Formula, Symmetry, Theory, Result
orthorhombic Sr7Ge3N2, Cmmm, DFT-r2SCAN, n(Ge 4s) per atom summed over filled states 1.7; barycentre of the filled part of the Ge 4s band referenced to the Fermi energy -7.39 eV; n(Ge 4p) per atom summed over filled states 3.8; barycentre of the filled part of the Ge 4p band referenced to the Fermi energy -1.19 eV; n(N 2p) per atom summed over filled states 4.9; barycentre of the filled part of the N 2p band referenced to the Fermi energy -1.47 eV
γ-Ca2SiO4, Pnma, DFT-r2SCAN, n(Si 3p) per atom summed over filled states 0.9; VBM-referenced center of mass of the occupied Si 3p partial DOS -3.36 eV; n(O 2p) per atom summed over filled states 5.3; VBM-referenced center of mass of the occupied O 2p partial DOS -1.79 eV
LiLaGe, P-62m, DFT-r2SCAN, n(Ge 4p) per atom summed over filled states 3.4; barycentre of the filled part of the Ge 4p band referenced to the Fermi energy -1.28 eV
In2SnSe5, P1, r2SCAN+rVV10, n(In 5s) per atom summed over filled states 1.0; VBM-referenced center of mass of the occupied In 5s partial DOS -5.83 eV; n(In 5p) per atom summed over filled states 1.6; n(Sn 5s) per atom summed over filled states 1.3; VBM-referenced center of mass of the occupied Sn 5s partial DOS -7.79 eV; n(Sn 5p) per atom summed over filled states 2.0